crystal, space group, theory, result
tetragonal Hf3Pd4Bi4, I-42m, DFT (r2SCAN), C11 143 GPa; C12 84.2 GPa; C13 82.5 GPa; C33 143 GPa; C44 43.2 GPa; C66 50.5 GPa
cubic YbMgNiH4, P213, DFT (r2SCAN), C11 90.1 GPa; C12 36.1 GPa; C44 39.8 GPa
beta-La2WO6, -, DFT (r2SCAN), C11 226 GPa; C12 96.9 GPa; C13 98.8 GPa; C22 157 GPa; C23 96.8 GPa; C33 223 GPa
AuAsS, Pca21, r2SCAN+rVV10 and r2SCAN, C11 36.4 GPa; C12 23.2 GPa; C13 31.2 GPa; C22 179 GPa; C23 26.4 GPa; C33 145 GPa
monoclinic La3AlCrS7, P21, r2SCAN and PBEsol+U, C46 0.2 GPa
monoclinic Ca5Co2Sc2O12, C2, r2SCAN+U and HSE06, C11 201 GPa; C12 70.5 GPa; C13 90.4 GPa; C22 190 GPa; C23 69.7 GPa; C33 233 GPa
monoclinic Ge7F16, Cc, r2SCAN+rVV10 and r2SCAN, C46 -0.7 GPa
NaDyNiWO6, P21, r2SCAN+U and HSE06, C46 -0.6 GPa